- orthorhombic NiVO(AsO₄) (space group Pnma): r²SCAN+U K_0 152 GPa
- orthorhombic Co₂GaF₇ (space group P2₁2₁2): r²SCAN+U computed E_g (direct) 3.80 eV
- rhombohedral Ge₂V₃S₆ (space group R3̄), start: HSE06: spin-polarised G₀W₀@HSE06 energy of the lowest unoccupied d state relative to the CBM (G0W0 on HSE06) 0.96 eV
- CoPb (space group P63/mmc): r²SCAN (remark: the magnetic order is undecided) largest atomic magnetic moment 1.45 μB, μ_0M 0.00 T, absolute spin polarisation at the Fermi level 0.00 %, energy of the lowest non-ferromagnetic order relative to the ferromagnetic state -2 meV per magnetic atom
- hexagonal dipotassium oxide (space group P6̄2m): r²SCAN magnetization M 0.00 μB/atom
- Ba2CuTe3 (space group Cmcm), no spin: r²SCAN ρ_calc 5.15 g/cm³, cohesive energy (E_coh) 3.86 eV per atom, N(E_F) 0.152 per eV per atom
- (101)-oriented orthorhombic MoFeSi surface (space group Pnma): r²SCAN surface energy σ 2.67 J/m^2
- monoclinic NaAgSn₂F₁₀·2H₂O (space group C2/m): r²SCAN ΔE_f -2.07 eV per atom
- CrV2O5 (space group Cc): HSE computed energy gap 2.23 eV
- tetragonal NaLiHgO₂ (space group P4/nmm): r²SCAN ΔE_f -1.34 eV per atom
- monoclinic NaAgZr₂N₂S₂ (space group Pm): r²SCANh magnetization M 0.00 μB/atom
- tetragonal ErCrCoSi₂ (space group P4/nmm): GGA-PBEsol ΔE_f -0.70 eV per atom